Calculated properties

| Formula | Symmetry | Case | Theory | Remark | Result |
|---|---|---|---|---|---|
| InSeO3F | No. 11 | (1 0 0) face, 8.4 Å film | r²SCAN+rVV10 | - | computed energy band gap 3.32 eV |
| Mg5Rh4Bi | No. 123 | iron atom occupying a rhodium lattice site (FeRh) (14-fold site), 1 in 16 | PBEsol | - | density of states within about 0.4 eV of the Fermi energy 0.507 states/eV per atom; spin polarization near the Fermi level -16.04 %; net spin magnetic moment per cell 3.862 μB; max. atomic spin moment ms 2.986 μB |
| ordered Mg0.5Zn0.5Al2O4 | No. 38 | - | SevenNet-0+D3(BJ) (machine-learned potential) | - | E_f -2.80 eV atom⁻¹ |
| MgAl2Se4 | - | indium atom occupying an aluminum lattice site (InAl) in a sheet, 1 in 8 | HSE06 | - | electron affinity (EA) 3.53 eV |
| MoV3Se8 | Pm | neutral V vacancy (site 1 of 3), 24-atom cell | HSE06 | - | density of states within about 0.4 eV of the Fermi energy 0.125 states/eV per atom; spin polarization near the Fermi level 12.14 %; net spin magnetic moment per cell 2.686 μB; max. atomic spin moment ms 1.346 μB |
| Zr2PtPd5 | No. 55 | neutral vacancy on the platinum sublattice (VPt), 32-atom cell | r2SCAN | - | average outward relaxation of the first-neighbor shell around the defect -0.034 Å; largest host-atom relaxation distance 0.069 Å |
| Ca2ScIn3O8 | No. 8 | - | PBE0-1/3 | - | mixing energy relative to CaSc2O4 and CaIn2O4 in the Cmcm structure 7.550 meV/atom |
| Ta6Nb5 | C2/m | - | PBEsol | - | atomic volume 17.6 Å³ per atom |
| Tl4Br3At | Cmmm | Cd substituting for Tl (next to 2 At and 4 Br), 1 in 16 | r²SCAN+rVV10 | doubtful: it includes the strain energy of another functional's geometry | ΔE_sub 1.32 eV |
| ZrNiGe | P4/nmm | - | PBEsol+DMFT | - | largest long-lived d-shell local moment in the paramagnetic state 0.117 μB; maximum short-time (τ = 0) d-shell moment 1.006 μB |
| Ag7Sn | No. 225 | - | HSE06 | doubtful | density of states within about 0.4 eV of the Fermi energy 0.242 states/eV per atom |
| Pd5BiSe | P4/mmm | neutral Pd-on-Bi antisite, 28-atom cell | r2SCAN | - | average outward relaxation of the first-neighbor shell around the defect -0.062 Å; largest host-atom relaxation distance 0.068 Å |
| Ca4Pd2Au | No. 166 | - | PBEsol | - | computed energy band gap 0.00 eV |
| TaPtSe2Te2 | Pm | sheet, 2 layers | r²SCAN+D3(BJ) | - | cleaving energy 0.43 J m-2 |
| K2SrSnBr6 | No. 146 | gallium atom occupying a tin lattice site (GaSn), 1 in 4 | DD-r²SCANH | doubtful | computed max. energy gap near EF 2.239 eV |
| Li3AlGa2O6 | Cm | - | GW (G0W0@r²SCAN) | - | computed energy band gap 3.48 eV |
| Cs3AuO | No. 194 | - | r2SCAN | - | computed energy band gap 1.65 eV |
| Sr2ZnPAs | No. 11 | (1 0 0) face, 14.1 Å film | HSE06 | - | computed energy band gap 1.07 eV |
| Hg3Zn2Se5 | Cm | Cd substituting for Hg (site 2 of 3), 1 in 9 | HISS | - | computed max. energy gap near EF 1.143 eV; computed energy gap between occupied and unoccupied states 1.143 eV |
| SrIrNiZn | - | thin film exposing the (11-20) face, about 8 Å thick, with Co for the outermost Ir | vdW-DF2 | - | magnetization M 0.24 μB/atom |
| ScPdP | No. 189 | (10-10) face, 5.7 Å film | PET-OMAD-S (machine-learned potential) | - | surface energy per unit area 1.73 J m-2 |
| PbZnO2 | No. 99 | ultrathin sheet, 1 layer | HSE06@PBE | doubtful | electron affinity (EA) 3.19 eV |
| InAl2B2As5 | No. 8 | - | SevenNet-0+D3(BJ) (machine-learned potential) | - | atomic volume 19.3 Å³ per atom |
| YSc2Cu | Cmcm | (110) surface, 4.2 Å film | HSE06 | - | density of states within about 0.2 eV of the Fermi energy 1.238 states/eV per atom |